compound & space group & theory & result & expt. \\
\hline
AlTiTeSe2Cl & P-3m1 & r2SCAN+D4 & bulk modulus 25 GPa & - \\
rhombohedral barium monoaluminate (BaAl2O4) & R-3m & DFT-HSE06 & computed band gap 5.27 eV & BaAl2O4 (P63): band gap 5.8 eV (approximate) \\
orthorhombic VMnO4 & Cmcm & r2SCAN+U & density 3.99 g/cm³; energy above competing phases 29 meV/atom & - \\
hexagonal Nb3Ta3La2O18 & P-6 & DFT-r2SCAN & energy of formation -2.94 eV per atom & - \\